Computed values

The band of the O-H stretch of hydrogen-bonded OH bonded to Si (the lower in wavenumber of 2 such; one mode per cell) at the reacting site before the step O-H* + Si(nPr)(OMe)3 → O-Si(OMe)3* + C3H8 on amorphous SiO<sub>2</sub> with 4.1 OH/nm² (slab model with a cell area of 1.5 nm²) was studied in r2SCAN+rVV10 (remark: one small patch, and a learned potential made the glass), where its ⟨d⟩ of the stretching bonds equals 0.978 Å, its axial component of the bond's Cartesian interatomic force constant equals 41.0 eV/Å² and its H···O hydrogen-bond length equals 1.68 Å.